Calculated properties

When the reaction O-H* + Ru(cymene)(chd) → O-Ru(cymene)(chd·H)* (Ru(cymene)(chd) = (1,3-cyclohexadiene)(p-cymene)ruthenium) at a full inhibitor layer of bis(dimethylamino)dimethylsilane (bound by SiMe2(NMe2)2 + H* → SiC4H12N* + C2H7N; 2.1 per nm²), less one molecule per cell, on a-SiO₂ slab with 4.1 surface OH per nm² (A = 1.45 nm² per cell) is calculated with HSE06-D3(BJ)//r²SCAN+rVV10 (remark: not checked against measurements; one patch of a glass that a learned potential made; the reference layer relaxed to a lower form; the slab has a lower form), the apparent barrier (transition state vs. separated reactants) is -0.16 eV, the surface reaction barrier starting from the adsorbed state is 0.88 eV, the inhibitor-induced shift in transition-state energy (inhibited minus uninhibited surface, each at its best site) is 0.50 eV and the adsorbed-product state energy with respect to the isolated reactants is -0.26 eV.